1. spinel CdCr2S4, +1% biaxial strain in the (001) plane, other dimensions held: PBE min. optical phonon freq. at Γ (imag. as negative) 89.44 cm-1
2. rhombohedral ordered Hg0.5Zn0.5Se0.5Te0.5 [R3m, rhombohedral]: PET-MAD-S 1.6 (machine-learned potential) (remark: without LO-TO splitting) highest phonon wavenumber at q = 0 (without LO–TO splitting) 205 cm-1
3. orthorhombic Al1 Li1 O6 Ti2 [Pmm2, orthorhombic], at 6 GPa: PBE longest Ti bond length in the first coordination shell 1.900 angstrom, volume strain εV -19.31 %
4. monoclinic O8 W3 Zr1 [P2/m, monoclinic]: PET-OMAD-S (machine-learned potential) Voigt–Reuss–Hill shear modulus 107.0 GPa, E_VRH 282.0 GPa
5. Nb3TiO8 [P2/m]: PBEsol average volume per atom 11.3 Å^3/atom
6. cubic Al1 Co1 Mn1 Si1 [F-43m, cubic]: PET-OMat-S (machine-learned potential) E_form -0.45 eV/atom
7. Ga4TeSe3 [P3m1], at 3 GPa: PBE+D3(BJ) volume strain εV -7.442 %
8. monoclinic ordered MoS1.75Se0.25 [Cm, monoclinic], +1.5% uniaxial strain along [010]: PBE+D3(BJ) computed bandgap 0.72 eV
9. orthorhombic Au1 Ni1 Sn8 [C222, orthorhombic], -1% biaxial strain in the (001) plane: r2SCAN average volume per atom 23.7 Å^3/atom
10. hexagonal Ge4 Na2 Ni3 Pd3 [P6/mmm, hexagonal], +1% uniaxial strain along [0001]: BLYP density of states N(E) averaged over approximately EF ± 0.4 eV 0.393 states/eV per atom
11. trigonal Fe1 S3 Se1 W1 [P3m1, trigonal]: SevenNet-l3i5 (machine-learned potential) (remark: doubtful: it includes the strain energy of another functional's geometry) E_form -0.39 eV/atom
12. Lu2TaNbO8 [P2], -1.2% biaxial strain in the (010) plane: PBE average volume per atom 12.2 Å^3/atom
13. tetragonal As2 Ga3 P1 [I-4m2, tetragonal]: HSE06 computed bandgap 1.85 eV
14. rhombohedral Nb1 S2 [R-3m, rhombohedral]: PBE+D3(BJ) average volume per atom 18.9 Å^3/atom
15. trigonal As2 Cd2 Sr1 [P-3m1, trigonal], +2.4% biaxial strain in the (0001) plane, other dimensions held: PBEsol (remark: doubtful: the gap is so narrow that the bands may be crossed or inverted) computed Eg^dir 0.050 eV
16. cubic F3 Ni1 Rb1 [Pm-3m, cubic]: LDA cell parameter a 3.955 angstrom, mass density 5.399 g cm⁻³, mean distance to the closest neighbouring atom 2.141 angstrom [experiment: a = 4.07 Å (3C perovskite, X-ray diffraction); F3 Ni1 Rb1 (6H, P63/mmc): density 4.74 g/cm³ (powder, X-ray density, X-ray diffraction)]